Computed values

Calculations on ordered Ba<sub>2.5</sub>Ca<sub>0.5</sub>GaO [I4/mmm] with PBEsol yield a formation energy of -1.22 eV per atom.
With PBEsol, we obtain for Zn2HfTiN4 [P2/m] a formation energy of -0.89 eV per atom.
With LDA, we obtain for YLu2F3Br6 [C2/m] (remark: doubtful: it includes the strain energy of another functional's geometry) a formation energy of -2.85 eV per atom.
With SCAN, we obtain for GeI<sub>4</sub>Li<sub>2</sub> [C2/m] a formation energy of -1.03 eV per atom.